Computed values

Cu2HgSiS4 in Pc (+3% shear strain between [001] and [010]) was studied in r2SCAN meta-GGA, where its ΔE vs. the undeformed cell equals 1.481 meV atom⁻¹ and its σ<sub>shear</sub> equals 0.821 GPa.
Within DFT (PBEsol), MgCsSbBr<sub>6</sub> in P312, trigonal (remark: without LO-TO splitting) is found to have a highest optical phonon frequency at Γ of 249 cm^-1.
Within DFT (PBEsol), LuScGa<sub>4</sub>S<sub>8</sub> (lutetium scandium gallium sulfide) in C2/m, monoclinic is found to have a Debye characteristic temperature from elastic data of 287.0 K.
Within r2SCAN meta-GGA, Sc4SnC2Sb in P-6m2 is found to have an a of 3.397 Å, a unit-cell edge length c of 14.51 Å, a density ρ of 5.090 g/cm3 and an average nearest-neighbor distance ⟨d<sub>NN</sub>⟩ of 2.503 Å.
Within DFT-LDA, intermetallic LaRh<sub>3</sub>Al<sub>2</sub> in P6/mmm, hexagonal (cell parameters taken from LaAg<sub>3</sub>Al<sub>2</sub>) (remark: doubtful) is found to have an electronic density of states near the Fermi level (within about 0.2 eV) of 0.757 states/eV per atom.
Bi<sub>2</sub>BaS<sub>2</sub>O<sub>4</sub> in C2, monoclinic was studied in TASK, where its conduction-band effective mass equals 0.49 mₑ.
Within HSE06 hybrid DFT, CrC in Fm-3m (+1.6% biaxial strain in the (110) plane, other dimensions held) is found to have an electronic density of states near the Fermi level (within about 0.2 eV) of 0.136 states/eV per atom, a spin polarization around the Fermi energy of 52.86 %, a maximum site-projected spin moment of 2.279 Bohr magnetons, a ΔE vs. the undeformed cell of 5.384 meV atom⁻¹ and a mean biaxial stress (tension positive) of 6.865 GPa.
Within DFT-LDA, intermetallic HfRuCoAl in F-43m, cubic is found to have a lowest zone-center optical phonon frequency (negative if imaginary) of 199.2 cm^-1.
GaIn<sub>2</sub>Cd<sub>3</sub>Sb<sub>3</sub>S<sub>3</sub> in Cm, monoclinic was studied in HSE06 hybrid DFT, where its directional harmonic mean hole mass ⟨1/m<sub>h</sub>*⟩⁻¹ equals 0.133 mₑ and its enthalpy of mixing ΔH<sub>mix</sub> from the R3m end members CdGaSbS and CdInSbS equals -0.636 meV atom⁻¹.
Zn<sub>4</sub>Cd<sub>4</sub>S<sub>7</sub>Se in P3m1, trigonal was studied in DFT (PBEsol), where its elastic stiffness coefficient c<sub>13</sub> equals 45.33 GPa, its elastic stiffness coefficient c<sub>33</sub> equals 123.3 GPa, its elastic stiffness coefficient c<sub>44</sub> equals 18.25 GPa, its Poisson's ratio (Hill) equals 0.346, its longitudinal wave speed c<sub>L</sub> in a polycrystal equals 4.492 km s⁻¹ and its transverse elastic wave velocity in the polycrystal equals 2.178 km s⁻¹.
Within HSE06 hybrid DFT, CoSnO<sub>2</sub> (cobalt tin oxide) in P6<sub>3</sub>/mmc, hexagonal is found to have a bulk modulus of 171 GPa.
Within HISS, intermetallic TiNb<sub>2</sub> in Fd-3m, cubic is found to have an electronic density of states near the Fermi level (within about 0.2 eV) of 1.619 states/eV per atom.
Y3Pd2Zn in P4/mmm was studied in DFT (PBEsol), where its cell volume per atom equals 21.1 Å³ per atom.
Within GAM, Ga<sub>3</sub>PSb<sub>2</sub> in P3m1, trigonal is found to have an electronic density of states near the Fermi level (within about 0.2 eV) of 0.054 states/eV per atom.
Sr<sub>2</sub>SiGeO<sub>6</sub> in P2<sub>1</sub>, monoclinic was studied in r2SCAN meta-GGA, where its transverse elastic wave velocity in the polycrystal equals 2.809 km s⁻¹ and its Debye characteristic temperature from elastic data equals 380.4 K.
copper gallium diselenide in P-4m2, tetragonal was studied in DFT (PBEsol), where its lowest zone-center optical phonon frequency (negative if imaginary) equals 63.24 cm^-1.
AuIrS<sub>2</sub> (gold iridium sulfide) in R-3m, rhombohedral was studied in r2SCAN meta-GGA, where its theoretical band gap equals 1.27 eV.
calcium metasilicate in P2<sub>1</sub>2<sub>1</sub>2<sub>1</sub>, orthorhombic was studied in r2SCAN meta-GGA (remark: without LO-TO splitting), where its highest optical phonon frequency at Γ equals 1073 cm^-1.
Within DFT (PBEsol), CdHgZn<sub>2</sub>S<sub>4</sub> (cadmium mercury zinc sulfide) in P-42m, tetragonal ([110]–[001] shear strain: +1.8%) is found to have a lowest zone-center optical phonon frequency (negative if imaginary) of 41.20 cm^-1.
Within HSE06 hybrid DFT, calcium nickel nitride in P4<sub>2</sub>/mmc, tetragonal is found to have an E<sub>form</sub> of -0.58 eV atom⁻¹.
NbCrCo in Imma (at 3 GPa) was studied in r2SCAN meta-GGA, where its longest Cr–neighbour distance in the first coordination sphere equals 2.394 Å and its ΔV/V equals -1.177 %.
Within WC, intermetallic Sr<sub>2</sub>NaLaIr in P4/mmm, tetragonal (cell parameters taken from Sr<sub>2</sub>CaLaIr) is found to have an electronic density of states near the Fermi level (within about 0.2 eV) of 0.612 states/eV per atom.
intermetallic Sc<sub>4</sub>AlGa<sub>3</sub> in Cm, monoclinic was studied in DFT (PBEsol), where its E<sub>form</sub> equals -0.58 eV atom⁻¹.
CdHgS<sub>2</sub> (cadmium mercury sulfide) in P-4m2, tetragonal (superlattice, 2/2 stacking) was studied in PET-MAD-S 1.6 (machine-learned potential), where its average lattice thermal conductivity at room temperature equals 0.930 W/(m·K), its lattice thermal conductivity perpendicular to the c axis at room temperature equals 1.024 W/(m·K), its lattice thermal conductivity parallel to c (300 K) equals 0.743 W/(m·K) and its orientation-averaged phonon thermal conductivity at room temperature for isotopically pure material equals 0.937 W/(m·K).